binary-encounter-Bethe (BEB) theory on G0W0 levels//ωB97X-D3(BJ) gives gaseous TiCp(OH) (name: (cyclopentadienyl)(hydroxo)titanium) (remark: not checked against measurements) an electron-impact ionization rate constant (Maxwellian EEDF, T_e = 2 eV) of 1.2e-15 m³/s, an electron-impact ionization rate constant (Maxwellian EEDF, T_e = 3 eV) of 6.6e-15 m³/s, an electron-impact ionization rate constant (Maxwellian EEDF, T_e = 5 eV) of 3.3e-14 m³/s and an electron-impact ionization rate constant (Maxwellian EEDF, T_e = 10 eV) of 1.4e-13 m³/s. ωB97M-V/SMD//B3LYP-D4 with 12 explicit outer waters predicts that [Ta(C9H6NO)(OH)4]⁰(aq) (octahedral, singlet, ligand bound by 1 phenolic O and 1 ring N; ligand, in any protonation state: 8-hydroxyquinolinate) has a total IAO charge on the outer water molecules of 0.03 e. HSE gives near-interface W_Zn plus H in an a-Al2O3/a-InGaZn4O7 stack (a-InGaZn4O7 side of interface 1, d = 2.7 Å) (remark: one site in one model; shallow levels aren't counted; includes a wider rearrangement of the stack) a q for E_VBM ≤ E_F ≤ E_CBM in a-InGaZn4O7 of 5 e. r2SCAN on HSE06 geometries gives phosphorus substituting for silicon next to fluorine substituting for oxygen in zircon (ZrSiO4) (charge -1, spin 1/2, about C1 symmetry, nucleus: Si with 4 O at 1.60 to 1.63 Å, 3.65 Å from the atom with the most spin) (remark: this charge is never the stable one) a Voronoi spin population of the atom of 0.004 electrons. rev-vdW-DF2 gives HI(ads) → H(ads) + I(ads) over Ir(111) at 2.9 nm⁻² CH2CHCH2 precoverage (in-plane cell area 1.03 nm²) (remark: not checked against measurements; an adsorbed state may be short-lived) a reaction energy E_rxn, non-interacting separate adsorbates of -1.64 eV. HSE predicts that zinc substituting for gallium next to nitrogen substituting for phosphorus in zinc-blende GaP (No. 216) (minimum-energy configuration at every charge state) (remark: not checked against measurements) has a formation enthalpy change ΔH_f of the defect (q = -1, E_F = E_VBM) at -1.5% hydrostatic volumetric strain of -188 meV, a formation enthalpy change ΔH_f of the defect (q = -1, E_F = E_VBM) at +1.5% hydrostatic volumetric strain of 178 meV, a formation energy relative to the unstrained crystal at -2% biaxial strain in the (001) plane, most stable orientation, defect charge -1, Fermi energy at the valence band edge of -378 meV, a formation energy relative to the unstrained crystal at +2% biaxial strain in the (001) plane, most stable orientation, defect charge -1, Fermi energy at the valence band edge of 124 meV, a strain-induced shift in formation energy for the lowest-energy defect orientation, uniaxial stress along [110], -1% strain, q = -1, E_F = E_VBM of -135 meV and a strain-induced shift in formation energy for the lowest-energy defect orientation, uniaxial stress along [110], +1% strain, q = -1, E_F = E_VBM of 28 meV. HSE06-D3(BJ)//r2SCAN+rVV10 gives the reaction O-H* + (O)2Ti(OiPr)2* → (O)3Ti(OiPr)* + iPrOH (later ligand exchange; following O-H* + Ti(OiPr)4 → O-Ti(OiPr)3* + iPrOH and then O-H* + O-Ti(OiPr)3* → (O)2Ti(OiPr)2* + iPrOH; the grafted Ti is bonded to two O and one OH of the surface) on α-Al2O3(0001) hydroxylated to 15.3 bridging OH/nm² (in-plane supercell area of 1.37 nm²) a calculated E_gap (thin slab, incl. surface states, before reaction) of 5.56 eV, a highest occupied level of the slab relative to the vacuum level before the reaction of -6.58 eV, an E_LUMO − E_vac of the slab before reaction of -1.01 eV, a calculated thin-slab band gap with surface states for the activated complex of 5.50 eV, a calculated post-reaction bandgap of the thin slab with surface states included and any volatile product desorbed of 5.75 eV and a vacuum-aligned highest occupied eigenvalue of the slab in the final state without any gas-phase product of -6.50 eV. RPBE//rev-vdW-DF2 gives the surface reaction cyclo[C(CHCH2)CCHCHCH]* → cyclo[C(CHCH2)CCCHCH]* + H* over the Al-terminated (100) plane of NiAl (remark: not checked against measurements) a reaction energy E_rxn, non-interacting separate adsorbates of 0.11 eV. HSE gives Nb on Hf's site next to Zr on Hf's site in monoclinic HfO2 (P21/c) (charge -1, spin 1, about C1 symmetry, nucleus: O with 1 Zr at 1.99 Å, 1 Hf at 2.07 Å and 1 Nb at 2.12 Å, 2.12 Å from the atom with the most spin) a local p-channel spin population (PAW-sphere projection) of 0.008 electrons. PBEsol on r2SCAN geometries gives rhodium substituting for carbon in hexagonal WC (No. 187) (element-rich limits at μ_i = μ_i(pure element) or where a vacancy formation energy reaches zero, other compounds neglected) (remark: not checked against measurements) a solution energy of Rh under W-rich conditions, relative to bulk Rh of 7.08 eV and a solution energy of Rh under C-rich conditions, relative to bulk Rh of 7.57 eV. r2SCAN ΔSCF on r2SCAN+rVV10 geometries gives a surface Co atom (bonded to 9 Co, and to Cl of the adsorbate; 0.1 Å above the adsorbate-free surface's top heavy atom; one of 3 alike) beside adsorbed atomic Cl on clean Co(0001) (adsorption density 1.19 nm⁻²) (remark: about the mean of a spin-split line) a binding energy offset of the cobalt 2p3/2 photoemission peak from the substrate's own peak of -0.17 eV, an initial-state part of BE(Co 2p3/2) − BE(substrate Co 2p3/2) of -0.20 eV and a core-hole screening contribution to the Co 2p3/2 BE shift relative to the substrate signal of 0.03 eV. ωB97M-V/SMD//B3LYP-D4 predicts that NH3-mediated Si–Ge bond hydrolysis in Si(OH)3–GeH3 (SiGe cluster model) in water (3 extra explicit H2O, [etchant] = 1 M, associative pathway) (remark: this method missed its lab check; the change with temperature is unreliable; ωB97M-V's barriers for Ge and SiGe are far above those from measured etch rates) has a Gibbs free energy of activation ΔG‡ at 80 °C for the greatest climb from the reactants or any previously reached minimum of 69.7 kJ/mol and a log10 of the Eyring rate constant per bond (s⁻¹) at 80 °C and 1 M etchant of 2.6.